formula & symmetry & case & theory & result \\
\hline
monoclinic ordered Ga0.25Al0.75N & Cm & - & DFT (r2SCAN) & density 4.03 g/cm3; decomposition energy (negative if stable) 5 meV per atom; cohesive energy of the solid 5.48 eV atom⁻¹ \\
monoclinic Ti4O7 & C2/m & spin-orbit: if heavy & linear response in r2SCAN & electron-phonon coupling strength 0.47 \\
rhombohedral ordered ZnGa0.5Al0.5 & R-3m & - & r2SCAN+rVV10 & bulk modulus 85 GPa \\
KCdBSe3 & Cc & - & r2SCAN+rVV10 & magnetic moment 0.00 Bohr magnetons per atom \\